{"formula": "InGaZnO4 (amorphous)", "case": "O atom (neighbours Zn at 2.02 Å (which has 5 O), In at 2.22 Å (6 O), In at 2.24 Å (6 O), In at 2.32 Å (6 O); 2.56 Å from the defect) at interstitial H (charge -1; as H on metal; nearest metals Ga at 1.6 Å, In at 2.5 Å, In at 2.8 Å, In at 3.1 Å and Ga at 3.2 Å)", "xc": "r²SCAN", "remark": "not checked against measurements; a learned potential made the glass; usually not the lowest form at this charge; without the cell's charged background, about 0.2 eV higher per unit of positive charge; with the core hole its sign may differ", "initial-state O 1s binding-energy shift (relative to its element's mean in the defect-free film) [eV]": -0.40, "initial-state O 1s binding-energy shift (relative to the same atom without the defect) [eV]": -0.59}